2H-AlN, Al-site Zn neighboring Al-site Y, charge 0, spin 1/2, about Cs symmetry, nucleus: N with 3 Al at 1.85 to 1.87 Å and 1 Zn at 1.97 Å, 3.08 Å from the atom with the most spin, mean of 2 alike; DD-PBE0 on HSE06 geometries; isotropic ¹⁴N hyperfine coupling a 3.40 MHz; axial ¹⁴N hyperfine coupling b (A∥ = a + 2b) 3.74 MHz; quadrupole coupling eQVzz/h of ¹⁴N 0.92 MHz; net spin on the atom (in its Voronoi cell) 0.069 electrons